Computed values

According to hybrid DFT (HSE06), Cu9 Mn1 Rb1 S13 Sb4 Zn1 in #5 (remark: the magnetic order is undecided) has a maximum on-site magnetic moment of 4.26 μ_B, a μ_0M_s of 0.10 T and a ferromagnetic stabilization energy relative to the lowest competing magnetic order of -0.2 meV per magnetic atom. At the hybrid DFT (HSE06) level, NiAsP in Cc shows a calculated VBM–CBM gap of 1.2 eV.